First-principles data

Task: estimate the r2SCAN+rVV10 result for monoclinic Y4SbAsTe2 (P2/m).
Answer: plasma energy ħω_p 3.74 eV, √⟨v_F²⟩ 6.12 ×10⁵ m/s, ρλ 22.8 ×10⁻¹⁶ Ω m², lowest free-carrier plasma energy 3.37 eV, Drude plasma energy (maximum over directions) 3.92 eV and ρλ along the most favorable axis 20.9 ×10⁻¹⁶ Ω m²

Task: estimate the r2SCAN shifted to the HSE06 gap result for monoclinic AgZn(SO4)2 (C2/m).
Answer: refractive index in the long-wavelength limit 2.06, ε_∞ 4.24, real part of the complex refractive index at 589 nm 2.00, zero-frequency electronic birefringence Δn(0) 0.387, double refraction for 589 nm light 0.895 and energy at which direct absorption first reaches 1 per micrometre 1.72 eV

Task: estimate the r2SCAN+U result for hexagonal Pu3I3Cl5 (P-62m).
Answer: magnitude of the spin contribution to the plutonium magnetic moment in the presence of SOC 4.88 μB and spin contribution to the total magnetic moment with SOC 15.57 μB per formula unit

Q: What does r2SCAN+rVV10 give for triclinic C16H17NO3S2 (P-1)?
A: The mean Bader basin volume V_Bader of C is 9.0 Å^3, the mean Bader basin volume V_Bader of H is 6.3 Å^3, the mean Bader basin volume V_Bader of O is 15.6 Å^3, the mean Bader basin volume V_Bader of N is 11.2 Å^3 and the mean Bader basin volume V_Bader of S is 29.2 Å^3.

Q: What does r2SCAN+rVV10 give for Ag2CdGeTe3Se (Cm)?
A: The Ge quadrupolar coupling constant C_Q (absolute value) is 3.38 MHz, the maximum germanium nuclear quadrupole resonance (NQR) frequency is 0.558 MHz, the principal component of the electric field gradient at the selenium site is 28.4 ×10²¹ V/m² and the quadrupole asymmetry parameter for selenium is 0.31.

Q: What does r2SCAN give for Au8In2Ga (Immm)?
A: The absorptive part of the interband relative permittivity at 0.5 eV is 73, the absorptive part of the interband relative permittivity at 0.75 eV is 52, the absorptive part of the interband relative permittivity at 1 eV is 32, the absorptive part of the interband relative permittivity at 1.25 eV is 20, the absorptive part of the interband relative permittivity at 1.5 eV is 21 and the absorptive part of the interband relative permittivity at 2 eV is 17.

Q: What does r2SCAN+rVV10 shifted to the HSE06 gap give for monoclinic Rb2PaCl4F2 (C2/m)?
A: The energy at which direct absorption first reaches 1 per micrometre is 4.45 eV, the computed absorption onset energy minus bandgap is 1.11 eV, the energy at which direct absorption first reaches 10 per micrometre is 7.09 eV, the α_direct at λ = 589 nm is 0.00 per μm and the ideal solar conversion efficiency of a 0.5 micron thick PV cell without phonon-assisted absorption is 0.1 %.

Task: estimate the r2SCAN+rVV10 result for tetragonal Ba2La4Sb3N2 (I4/mmm).
Answer: nearest-neighbour La–N distance 2.53 Å, nearest-neighbour Ba–N distance 2.74 Å and nearest-neighbour La–Sb distance 3.35 Å

Q: What does r2SCAN+U give for orthorhombic nickel(III) phosphate (NiPO4) (Cmcm)?
A: The saturation magnetization is 0.49 T and the spin polarization at E_F is -32 %.

Q: What does r2SCAN+rVV10 give for CaBi2Cu2O4Te2 (I4/mmm)?
A: The principal component of the electric field gradient at the calcium site is -1.67 ×10²¹ V/m², the quadrupole asymmetry parameter for calcium is 0.00, the Ca quadrupolar coupling constant C_Q (absolute value) is 1.65 MHz, the maximum calcium nuclear quadrupole resonance (NQR) frequency is 0.354 MHz, the principal component of the electric field gradient at the bismuth site is -27.2 ×10²¹ V/m² and the quadrupole asymmetry parameter for bismuth is 0.00.

Task: estimate the r2SCAN result for CoZnGe (P4/nmm).
Answer: principal component of the electric field gradient at the cobalt site -2.22 ×10²¹ V/m², quadrupole asymmetry parameter for cobalt 0.00, Co quadrupolar coupling constant C_Q (absolute value) 22.6 MHz, maximum cobalt nuclear quadrupole resonance (NQR) frequency 4.84 MHz, principal component of the electric field gradient at the zinc site -4.26 ×10²¹ V/m² and quadrupole asymmetry parameter for zinc 0.00

Q: What does r2SCAN give for orthorhombic CeNiSn (Pnma)?
A: The n(Ce 5d) per atom summed over filled states is 2.4, the mean energy of the filled cerium 5d states measured from the Fermi level is -2.23 eV, the n(Ce 4f) per atom summed over filled states is 1.1, the mean energy of the filled cerium 4f states measured from the Fermi level is -0.37 eV, the n(Ni 3d) per atom summed over filled states is 8.9 and the mean energy of the filled nickel 3d states measured from the Fermi level is -1.65 eV.

Task: estimate the r2SCAN+rVV10 result for monoclinic Sn2GeF8 (C2/m).
Answer: n(Ge 4p) per atom summed over filled states 0.7, mean energy of the filled germanium 4p states measured from the valence band edge -6.16 eV, n(F 2p) per atom summed over filled states 5.6 and mean energy of the filled fluorine 2p states measured from the valence band edge -4.07 eV

Q: What does r2SCAN give for rhombohedral ScZrZn17 (R3m)?
A: The Fermi-level DOS projected onto Sc 3d orbitals (per eV per Sc atom) is 0.76, the Fermi-level DOS projected onto Zr 4d orbitals (per eV per Zr atom) is 0.75 and the Fermi-level DOS projected onto Zn 3d orbitals (per eV per Zn atom) is 0.005.

Task: estimate the r2SCAN+rVV10 result for monoclinic NbNi2Te2Se (P21/m).
Answer: bulk modulus B_0 38 GPa

Q: What does HSE06 give for orthorhombic indium oxide bromide (InOBr) (Pmmn)?
A: The computed bandgap is 3.32 eV.

Q: What does r2SCAN give for orthorhombic ZrCuIn (Cmcm)?
A: The bulk modulus B_0 is 116 GPa.

Task: estimate the r2SCAN result for monoclinic Sr8MgAg2 (C2/m).
Answer: Fermi-level DOS projected onto Sr 4d orbitals (per eV per Sr atom) 0.82 and Fermi-level DOS projected onto Ag 4d orbitals (per eV per Ag atom) 0.028

Task: estimate the r2SCAN+rVV10 shifted to the HSE06 gap result for orthorhombic TiAt2Br (Amm2).
Answer: refractive index in the long-wavelength limit 2.56, ε_∞ 6.54, real part of the complex refractive index at 589 nm 2.94, zero-frequency electronic birefringence Δn(0) 0.492, double refraction for 589 nm light 0.844 and energy at which direct absorption first reaches 1 per micrometre 1.61 eV

Task: estimate the r2SCAN result for monoclinic Y3Zn4In2 (C2/m).
Answer: principal component of the electric field gradient at the indium site 10.1 ×10²¹ V/m², quadrupole asymmetry parameter for indium 0.02, In quadrupolar coupling constant C_Q (absolute value) 189 MHz and maximum indium nuclear quadrupole resonance (NQR) frequency 31.6 MHz

Q: What does r2SCAN give for monoclinic Sr2Ag2Ga (C2/m)?
A: The CIE 1976 lightness is 82, the color coordinate a* is 1, the b* is 1 and the C*_ab is 1.

Q: What does r2SCAN give for the 193Ir Mössbauer spectrum of Ni4Ir3Zn (C2/m)?
A: The mean isomer shift δ with respect to metallic iridium is 0.51 mm/s.

Q: What does r2SCAN give for tetragonal Th2Ni4ZnSi3 (P-4m2)?
A: The unscreened plasma energy of the conduction electrons is 3.41 eV, the lowest principal unscreened plasma frequency is 2.48 eV, the ħω of the lowest plasmon is 15.84 eV, the percentage of solar radiation absorbed by an opaque slab is 44 %, the visible light transmittance of a 10 nm film is 26 % and the width of the energy range where the principal components of Re ε differ in sign is 0.00 eV.

Q: What does r2SCAN+rVV10 shifted to the HSE06 gap give for triclinic C11H15N3O4S (P-1)?
A: The 589 nm refractive index for polarization 18° off the c-axis is 1.66, the index of refraction at 36° to the a-axis for a wavelength of 589 nm is 1.83 and the refractive index at 589 nm in a direction 36° from the b axis is 1.88.